Calculated properties

* [Mn(C2H3O2)(H2O)4]+ in water, distorted octahedral, sextet, ligand bound by 2 carboxyl O; ligand, in any protonation state: acetate: B3LYP-D4/C-PCM with no outer waters shortest Mn–ligand bond distance among the carboxyl O donors 2.223 Å, longest bond distance between Mn and a carboxyl O of the ligand 2.265 Å, shortest manganese–water bond length 2.196 Å, longest Mn–O(H2O) bond 2.226 Å